Computed values

We ran a collision-limit estimate on r2SCAN-D4//PBE0-D3(BJ) on the gas-phase reaction Ir(CO)3(NO) → Ir(CO)2(NO) + CO (remark: not checked against measurements) and found that its log10 of an upper bound on the high-pressure rate constant in s⁻¹ (200 °C) is 2.2, its log10 of an upper bound on the high-pressure rate constant in s⁻¹ (300 °C) is 5.1 and its log10 of an upper bound on the high-pressure rate constant in s⁻¹ (400 °C) is 7.0.
When the gas-phase reaction Cu(acac)(C2Me2) → Cu(acac) + butyne (C2Me2: 2-butyne, acac: acetylacetonato, butyne: 2-butyne) is calculated with a collision-limit estimate on PBE0-D3(BJ) (remark: not checked against measurements), the log10 of an upper bound on the high-pressure rate constant in s⁻¹ (200 °C) is 0.6, the log10 of an upper bound on the high-pressure rate constant in s⁻¹ (300 °C) is 3.8 and the log10 of an upper bound on the high-pressure rate constant in s⁻¹ (400 °C) is 6.0.
When the gas-phase reaction ScCp3 → ScCp2 + Cp is calculated with a collision-limit estimate on r2SCAN-D4//PBE0-D3(BJ) (remark: not checked against measurements), the log10 of an upper bound on the high-pressure rate constant in s⁻¹ (200 °C) is -10.4, the log10 of an upper bound on the high-pressure rate constant in s⁻¹ (300 °C) is -4.9 and the log10 of an upper bound on the high-pressure rate constant in s⁻¹ (400 °C) is -1.1.
We ran a collision-limit estimate on ωB97M(2)//PBE0-D3(BJ) on the gas-phase reaction Hf(NMe2)3(OtBu) → Hf(NMe2)3 + OtBu (remark: not checked against measurements) and found that its log10 of an upper bound on the high-pressure rate constant in s⁻¹ (200 °C) is -38.7, its log10 of an upper bound on the high-pressure rate constant in s⁻¹ (300 °C) is -28.6 and its log10 of an upper bound on the high-pressure rate constant in s⁻¹ (400 °C) is -21.4.
We ran a collision-limit estimate on ωB97M-V//PBE0-D3(BJ) on the gas-phase reaction [InMe]2 → 2 InMe (remark: not checked against measurements; at the collision or kT/h limit) and found that its log10 of an upper bound on the high-pressure rate constant in s⁻¹ (200 °C) is 13.0, its log10 of an upper bound on the high-pressure rate constant in s⁻¹ (300 °C) is 13.1 and its log10 of an upper bound on the high-pressure rate constant in s⁻¹ (400 °C) is 13.1.
When the gas-phase reaction Mo(OH)5 → Mo(OH)4 + OH is calculated with a collision-limit estimate on CCSD(T)//PBE0-D3(BJ) (remark: not checked against measurements), the log10 of an upper bound on the high-pressure rate constant in s⁻¹ (200 °C) is -20.2, the log10 of an upper bound on the high-pressure rate constant in s⁻¹ (300 °C) is -13.4 and the log10 of an upper bound on the high-pressure rate constant in s⁻¹ (400 °C) is -8.6.
We ran a collision-limit estimate on ωB97M(2)//PBE0-D3(BJ) on the gas-phase reaction SiF3(acac) → SiF3 + acac (acac: acetylacetonato) (remark: not checked against measurements) and found that its log10 of an upper bound on the high-pressure rate constant in s⁻¹ (200 °C) is -30.2, its log10 of an upper bound on the high-pressure rate constant in s⁻¹ (300 °C) is -21.3 and its log10 of an upper bound on the high-pressure rate constant in s⁻¹ (400 °C) is -15.0.
When the gas-phase reaction GeF4(NH2Me) → GeF4 + MeNH2 is calculated with a collision-limit estimate on ωB97M-V//PBE0-D3(BJ) (remark: not checked against measurements), the log10 of an upper bound on the high-pressure rate constant in s⁻¹ (200 °C) is 8.2, the log10 of an upper bound on the high-pressure rate constant in s⁻¹ (300 °C) is 9.9 and the log10 of an upper bound on the high-pressure rate constant in s⁻¹ (400 °C) is 11.0.
We ran a collision-limit estimate on ωB97M(2)//PBE0-D3(BJ) on the gas-phase reaction SnCl3(NC4H8) → SnCl3 + NC4H8 (NC4H8: pyrrolidino) (remark: not checked against measurements) and found that its log10 of an upper bound on the high-pressure rate constant in s⁻¹ (200 °C) is -8.5, its log10 of an upper bound on the high-pressure rate constant in s⁻¹ (300 °C) is -3.5 and its log10 of an upper bound on the high-pressure rate constant in s⁻¹ (400 °C) is 0.0.
We ran a collision-limit estimate on ωB97M(2)//PBE0-D3(BJ) on the gas-phase reaction Ir(allyl)(CO)3 → Ir(CO)3 + allyl (remark: not checked against measurements) and found that its log10 of an upper bound on the high-pressure rate constant in s⁻¹ (200 °C) is -12.7, its log10 of an upper bound on the high-pressure rate constant in s⁻¹ (300 °C) is -7.0 and its log10 of an upper bound on the high-pressure rate constant in s⁻¹ (400 °C) is -3.0.
We ran a collision-limit estimate on ωB97M(2)//PBE0-D3(BJ) on the gas-phase reaction RhCp(CO)(CNMe) → RhCp(CNMe) + CO (CNMe: methyl isocyanide) (remark: not checked against measurements; a ground state's spin is unsure) and found that its log10 of an upper bound on the high-pressure rate constant in s⁻¹ (200 °C) is -9.7, its log10 of an upper bound on the high-pressure rate constant in s⁻¹ (300 °C) is -4.8 and its log10 of an upper bound on the high-pressure rate constant in s⁻¹ (400 °C) is -1.3.
When the gas-phase reaction ZnCl2(NH2Me) → ZnCl2 + MeNH2 is calculated with a collision-limit estimate on r2SCAN-D4//PBE0-D3(BJ) (remark: not checked against measurements), the log10 of an upper bound on the high-pressure rate constant in s⁻¹ (200 °C) is 5.6, the log10 of an upper bound on the high-pressure rate constant in s⁻¹ (300 °C) is 7.5 and the log10 of an upper bound on the high-pressure rate constant in s⁻¹ (400 °C) is 8.8.